First-principles data

When rhombohedral Zr2WTi3 (R-3m) is calculated with HSE06, the softest optical mode frequency at q = 0 (negative if unstable) is -82.64 cm⁻¹. When monoclinic CdSbO2F (P21/m) (+1% (100) biaxial strain) is calculated with rVV10, the softest optical mode frequency at q = 0 (negative if unstable) is -41.48 cm⁻¹. When monoclinic Sr2Cd4AlInSi2 (C2) is calculated with r2SCAN, the softest optical mode frequency at q = 0 (negative if unstable) is 49.99 cm⁻¹. We ran PBEsol on tetragonal AlY4Ga3 (P4/mmm) and found that its softest optical mode frequency at q = 0 (negative if unstable) is 56.03 cm⁻¹, its phonon resistivity ρph perpendicular to c at T = 300 K is 21.39 μΩ cm, its phonon resistivity ρph parallel to c at T = 300 K is 21.72 μΩ cm, its e-ph coupling constant is 0.240 and its 300 K electron mean free path is 10.80 nm. When orthorhombic MgGa2SnN4 (Pmm2) is calculated with r2SCAN, the softest optical mode frequency at q = 0 (negative if unstable) is 133.4 cm⁻¹, the average lattice thermal conductivity at 300 K is 50.56 W/(m K) and the average κL at 300 K (isotopically pure) is 55.10 W/(m K). When tetragonal Fe2Ni3Cu (P4/mmm) is calculated with EAM (force field), the softest optical mode frequency at q = 0 (negative if unstable) is 99.18 cm⁻¹. When orthorhombic Ti6Mn3Al2Tl (Cmmm) (fixed Ti6Mn3TlIn2 cell) is calculated with r2SCAN, the softest optical mode frequency at q = 0 (negative if unstable) is 88.75 cm⁻¹. When orthorhombic MgPt2Ni (Cmmm) is calculated with PBEsol, the softest optical mode frequency at q = 0 (negative if unstable) is 67.43 cm⁻¹. When rhombohedral Sr2AgP (R-3m) is calculated with MACE-MPA-0 (machine-learned potential), the softest optical mode frequency at q = 0 (negative if unstable) is 72.31 cm⁻¹. When hexagonal CaZnPb (P63mc) (P = 0.5 GPa) is calculated with LDA, the softest optical mode frequency at q = 0 (negative if unstable) is 71.78 cm⁻¹. When Ba2CaMgC4O12 (Pm) is calculated with PBEsol, the softest optical mode frequency at q = 0 (negative if unstable) is -59.59 cm⁻¹, the ⟨ε∞⟩ is 2.922 and the mean long-wavelength refractive index is 1.709. When RuMo3C2N2 (P-3m1) is calculated with MACE-MPA-0 (machine-learned potential), the softest optical mode frequency at q = 0 (negative if unstable) is 84.87 cm⁻¹. When tetragonal Mg2ZnCdSe4 (I-4) is calculated with r2SCAN, the softest optical mode frequency at q = 0 (negative if unstable) is 63.21 cm⁻¹, the ⟨ε∞⟩ is 5.178, the mean long-wavelength refractive index is 2.275 and the birefringence (ne − no) is 0.010. We ran r2SCAN on cubic Mg2La (Fd-3m) and found that its softest optical mode frequency at q = 0 (negative if unstable) is 66.36 cm⁻¹. When monoclinic Bi4S4I3Cl (Cm) is calculated with r2SCAN+D3(BJ), the softest optical mode frequency at q = 0 (negative if unstable) is 16.32 cm⁻¹. When tetragonal IrCuZnAl (I-4m2) is calculated with optPBE-vdW, the softest optical mode frequency at q = 0 (negative if unstable) is 91.77 cm⁻¹. When monoclinic BaCaIn2AsP (C2/m) (fixed BaCaAg2AsP cell) is calculated with r2SCAN, the softest optical mode frequency at q = 0 (negative if unstable) is 16.26 cm⁻¹. We ran PET-MAD-S 1.6 (machine-learned potential) on hexagonal ZrIrP (P-62m) and found that its softest optical mode frequency at q = 0 (negative if unstable) is 79.19 cm⁻¹. When stannite copper cadmium tin sulfide (I-42m) (ε_[001] = +2.4%, uniaxial) is calculated with r2SCAN, the softest optical mode frequency at q = 0 (negative if unstable) is 62.10 cm⁻¹. When C15 NbCr2 (+1.5% (001) biaxial strain) is calculated with HISS, the softest optical mode frequency at q = 0 (negative if unstable) is 198.5 cm⁻¹. When monoclinic In3GaSe2S2 (Cm) is calculated with LDA, the softest optical mode frequency at q = 0 (negative if unstable) is 45.94 cm⁻¹. When orthorhombic CdZnS2 (Pmn21) (fixed HgZnS2 cell) is calculated with SevenNet-l3i5 (machine-learned potential), the softest optical mode frequency at q = 0 (negative if unstable) is 48.77 cm⁻¹. We ran PBEsol on PbS2 (I4/mcm) and found that its softest optical mode frequency at q = 0 (negative if unstable) is -41.20 cm⁻¹. We ran HSE06 on Ti2Nb5 (R-3m) and found that its softest optical mode frequency at q = 0 (negative if unstable) is 42.79 cm⁻¹. When Li2Sn2BrCl5 (P1) is calculated with r2SCAN, the softest optical mode frequency at q = 0 (negative if unstable) is 41.01 cm⁻¹. When FrAu2CuSe2 (C2/m) (+2% uniaxial strain along [010], other dimensions held) is calculated with PBEsol, the softest optical mode frequency at q = 0 (negative if unstable) is 30.76 cm⁻¹, the ⟨ε∞⟩ is 6.169 and the mean long-wavelength refractive index is 2.484. When KBSiS4 (I-4) is calculated with PBEsol, the softest optical mode frequency at q = 0 (negative if unstable) is 70.24 cm⁻¹, the ⟨ε∞⟩ is 4.987, the mean long-wavelength refractive index is 2.233 and the birefringence (ne − no) is -0.059. When monoclinic YPb2SbO6 (C2/m) (+3% [001]/[010] shear strain) is calculated with HSE06, the softest optical mode frequency at q = 0 (negative if unstable) is -56.40 cm⁻¹. We ran PBEsol on Ti2Sn (P63/mmc) (at 12 GPa) and found that its softest optical mode frequency at q = 0 (negative if unstable) is 65.07 cm⁻¹. When rhombohedral KScTe2 (R-3m) is calculated with PBEsol, the softest optical mode frequency at q = 0 (negative if unstable) is 92.82 cm⁻¹. When α-mercury sulfide (+2.25% [0001]/[1-100] shear strain) is calculated with LDA, the softest optical mode frequency at q = 0 (negative if unstable) is 31.18 cm⁻¹. When KMg4SbBi2 (P4/mmm) is calculated with PET-OMAD-S (machine-learned potential), the softest optical mode frequency at q = 0 (negative if unstable) is 43.64 cm⁻¹.